Simulation summary

Compound  Symmetry  System  Method  Remark  Result
Na3SnSi3O9F  C2/m  -  r2SCAN meta-GGA  -  bulk modulus B 73 GPa
PdU2S4  Fdd2  -  r2SCAN meta-GGA  -  effective DOS Nv (T = 300 K) 1.1e+20 cm⁻³; E(VB) − E(VB−1) in the spin channel of the valence-band maximum 0.14 eV; energy distance to the opposite-spin VBM 0.11 eV
C7H5FN2S  P21/c  -  r2SCAN+rVV10  -  calculated band gap 3.47 eV
SrMg2Pd2Sn2  R-3m  -  r2SCAN meta-GGA  -  Im ε_inter at ħω = 3 eV 7.3; Im ε_inter at ħω = 5 eV 6.3
BaLaCo4As4  P4/mmm  -  r2SCAN meta-GGA  -  resistivity × MFP, worst axis 50.9 ×10⁻¹⁶ Ω m²
Tl2CrSnF6  Pmmn  119Sn Mössbauer parameters  r2SCAN meta-GGA  -  tin isomer shift referenced to SnO2 or CaSnO3 3.35 mm/s; tin quadrupole splitting Δ 1.43 mm/s; tin electric field gradient (Vzz) -15.3 ×10²¹ V/m²; quadrupole asymmetry parameter for tin 0.91
Hf2Ag  I4/mmm  -  r2SCAN meta-GGA  -  density of states at the Fermi level with spin-orbit coupling 0.37 per eV per atom
MgV2O2F6  P1  -  HSE06 hybrid DFT  -  calculated band gap 3.13 eV
Fe2Ni5Al  I4/mmm  -  r2SCAN meta-GGA  -  spectral extent of optical hyperbolicity 0.00 eV; mean ε2 over 800–2500 nm (interband only, no Drude term) 39
Sr3Fe2HfO9  P-3m1  -  r2SCAN+U  metallic, and in good metals electrons carry most of the heat  K/G 1.69; longitudinal sound velocity 6.79 km/s; speed of sound (transverse waves) 3.91 km/s; average speed of sound 4.34 km/s; Debye temperature (ΘD) 561 K; minimum lattice thermal conductivity κ_min 1.5 W m-1 K-1
LaScIr  P4/nmm  -  r2SCAN meta-GGA  -  theoretical density 8.73 g/cc
Ru2ZnAl3  P4/mmm  -  r2SCAN meta-GGA  -  volume 13.7 Å³/atom
VMnNi4  C2/m  -  r2SCAN meta-GGA  -  second-order elastic constant C11 335 GPa; second-order elastic constant C12 125 GPa; second-order elastic constant C13 90.0 GPa; second-order elastic constant C22 328 GPa; second-order elastic constant C23 89.1 GPa; second-order elastic constant C33 360 GPa
Ca2Rh4PtSb3  P-4m2  -  r2SCAN meta-GGA  -  volume 20.4 Å³/atom
PaHTeSe  R3m  -  r2SCAN+rVV10  -  n(Pa 6d) per atom summed over filled states 3.0; n(Pa 5f) per atom summed over filled states 1.6; centroid of the occupied Pa 5f PDOS (E_VBM = 0) -1.15 eV; n(H 1s) per atom summed over filled states 1.0; centroid of the occupied H 1s PDOS (E_VBM = 0) -3.82 eV; n(Te 5s) per atom summed over filled states 1.7
Sr3Pd8Ag  R3m  -  r2SCAN meta-GGA  -  Im ε_inter at ħω = 3 eV 9.5; Im ε_inter at ħω = 5 eV 5.7
Sr2PaO4  Pbam  -  r2SCAN meta-GGA  -  calculated band gap 0.17 eV
C13H8Br3CuN2O  Pc  -  r2SCAN+rVV10 shifted to the HSE06 gap  -  calculated absorption onset relative to the band gap 0.01 eV; lowest photon energy with direct absorption coefficient α_dir ≥ 10 μm⁻¹ 3.54 eV; direct absorption coefficient at 589 nm 0.00 per μm; η_max of an ideal 0.5 μm thick solar cell (direct transitions only) 9.4 %
K3Sr3OsO8  R-3m  -  r2SCAN meta-GGA  -  volume 18.2 Å³/atom
TlIn2F7  Cmmm  -  r2SCAN meta-GGA  -  electron DOS mass mde 2.8 m₀; conduction band effective density of states Nc at 300 K 1.2e+20 cm⁻³; energy separation between the two lowest conduction bands 1.55 eV; valence-band hole effective mass 4.9 m₀; density of states effective mass of holes 5.8 m₀; effective DOS Nv (T = 300 K) 3.5e+20 cm⁻³
Tl3Mg2CoF9  P-3m1  -  r2SCAN+U  -  largest local spin moment inside an integration sphere 2.68 μ_B
BiScS2  P3m1  -  r2SCAN+rVV10  -  Im ε_inter at ħω = 3 eV 11; Im ε_inter at ħω = 5 eV 6.3
BaCu2Ga  Pmmn  -  r2SCAN meta-GGA  -  Cu quadrupolar coupling constant CQ (absolute value) 33.4 MHz; frequency of the uppermost Cu NQR line 16.8 MHz; gallium electric field gradient (Vzz) 3.45 ×10²¹ V/m²; quadrupole asymmetry parameter for gallium 0.78; Ga quadrupolar coupling constant CQ (absolute value) 14.2 MHz; frequency of the uppermost Ga NQR line 7.81 MHz
CsCe2Br6  P-31m  -  r2SCAN+U  -  average atomic basin volume of cesium from Bader analysis 41.5 Å3; average atomic basin volume of cerium from Bader analysis 23.2 Å3; average atomic basin volume of bromine from Bader analysis 45.4 Å3